Simulation summary

When KMnO2 (space group I-42d) is calculated with r2SCAN+U, the volumetric mass density is 3.59 g/cc and the formation energy ΔEcp relative to the most competing phases is 136 meV/atom. We ran DFT-r2SCAN on CrMoO4 (space group C2/m) and found that its formation energy from the elements is -2.3 eV atom⁻¹. We ran a fit to the RPA's screening (on r2SCAN's bands) on Cs2RbInBr6 (space group Fm-3m) and found that its inverse screening length μ is 1.16 Å⁻¹. When CsCuHg2Se3 (space group Ama2) is calculated with r2SCAN+rVV10, the calculated energy band gap is 0.0 eV. We ran DFT-r2SCAN on SrNiPd4Ge3 (space group Cmcm) and found that its volumetric mass density is 8.28 g/cc, its cohesive energy per atom is 4.42 eV atom⁻¹ and its density of states at the Fermi energy is 0.39 per eV per atom. We ran DFT-HSE06 on BiTeBr (space group P3m1) and found that its calculated smallest valence-to-conduction band separation at the same k-point is 1.72 eV. Experiment gives BiTeBr (P3m1) a smallest direct gap of 0.59 eV (absorption edge). We ran r2SCAN+rVV10 on Mg(OH)Cl (space group P63mc) and found that its cell volume per atom is 13 A^3/atom. When Li3CuO2 (space group Pnnm) is calculated with r2SCANh, the cell volume per atom is 10 A^3/atom. When RbFeTi2O6 (space group Cmcm) is calculated with DFT-r2SCAN, the volumetric mass density is 3.98 g/cc, the formation energy ΔEcp relative to the most competing phases is 4 meV/atom and the cohesive energy per atom is 5.93 eV atom⁻¹. When Cs3Co4O8 (space group P2) is calculated with r2SCAN+U, the cell volume per atom is 19 A^3/atom. We ran DFT-r2SCAN on Hf2SnO6 (space group Cmmm) and found that its formation energy from the elements is -3.1 eV atom⁻¹. When K4MnCl6 (space group Im-3m) is calculated with r2SCAN+U, the volumetric mass density is 2.01 g/cc and the formation energy ΔEcp relative to the most competing phases is 52 meV/atom. Measurements on K4MnCl6 (K4CdCl6 type, R-3c) find a density of 2.31 g/cm³ (293 K, flotation).